Simulation summary

At the r2SCAN level, Rh2Si (Fm-3m) shows an energy of formation of -0.74 eV per atom.

According to r2SCAN, Rb₂Pb₂Si₄O₁₁ (No. 5) has an energy of formation of -2.53 eV per atom.

According to PBEsol, ZrAgSn (No. 186) has an energy of formation of -0.35 eV per atom.

According to r2SCAN, BaAuBH₄ (No. 160) has an energy of formation of -0.39 eV per atom.

In the lab, Ca3V2O8 (R3c) shows a formation enthalpy of -3782.5 kJ/mol, or -3.0156 eV/atom (298 K). According to r2SCAN, calcium orthovanadate (No. 12) has an energy of formation of -3.08 eV per atom.

At the r2SCAN level, Ca₃Rh₂O₆ (No. 12) shows an energy of formation of -2.18 eV per atom.

At the r2SCAN level, Be(OH)F (Pmn21) shows an energy of formation of -2.40 eV per atom.

According to r2SCAN+rVV10, BiGeSbSe₄ (No. 160) has an energy of formation of -0.30 eV per atom.